DFT results

AlGa₃In₂Sb₆ (Cm, no. 8), under +3.6% shear between [010] and [100]
functional: DFT-PBE
E_strained − E_unstrained: 3.191 meV atom⁻¹
τ_shear: 0.911 GPa

Al₂GaIn₂P₅ (R3m, no. 160), +3.6% [11̄00] uniaxial strain, lateral dimensions fixed
functional: DFT-PBEsol
remark: doubtful
average high-frequency dielectric constant: 10.16
static refractive index n(0) averaged over directions: 3.188

AlCuTa (Amm2, no. 38)
functional: DFT-r2SCAN
atomic volume: 14 Å3/atom

CuGaNi₄Se₈ (F4̄3m, no. 216), (110) plane strained biaxially by -1.5%
functional: DFT-r2SCAN
DOS within ~0.4 eV of EF: 0.569 states/eV per atom

FeLa₂NaO₆ (R3̄, no. 148), (112̄0) plane strained biaxially by +2%
functional: DFT-PBEsol
atomic volume: 12 Å3/atom

Mo₂ReS₈Ta (P2/m, no. 10)
functional: DFT (LDA)
DOS within ~0.4 eV of EF: 0.587 states/eV per atom

wurtzite ZnO (P63mc), -1.5% uniaxial strain along [11-20]
functional: HSE06@PBE
calculated minimum vertical band gap: 2.551 eV
experiment: unstrained ZnO (wurtzite, P63mc): band gap 3.2 eV

NbS₄W, two-dimensional crystal, +4% in-plane biaxial strain
functional: DFT (LDA)
DOS within ~0.2 eV of EF: 0.390 states/eV per atom